Computed values

[DFT (PBEsol)] indium tantalate [C2/m, monoclinic]: static εr = 11.7
[r2SCAN+D3(BJ)-ATM] Sn2OFBr [Cmme, orthorhombic], +3.6% [010]/[001] shear strain: static εr = 42.5
[DFT (PBEsol)] strontium gallate [Fd-3m, cubic], lattice fixed to that of SrSc2O4: static εr = 24.0 [experiment: unstrained SrGa2O4 (phase not stated): static permittivity = 9.2 (ceramic, at microwave frequency, sintered at 1275 C)]
[DFT (PBEsol)] CsK2InCl6 [R3, rhombohedral], (0001) biaxial strain, ε = +1%: static εr = 6.1